Calculated properties

Crystal	System	Functional	Mean length of the O-W bonds to the surface [Å]	Mean Bader charge of a molecule's largest adsorbed fragment [e]	Change in the cell's dipole moment from the uninhibited surface (positive if its positive end points outward) [e Å]
bare tungsten(110)	inhibitor layer of octylphosphonic acid (bound by OctPO3H2 → PC8H18O3* + ½ H2), 1.48 nm² supercell, coverage of 0.7 molecules/nm²	r2SCAN+rVV10	2.18	-0.80	0.83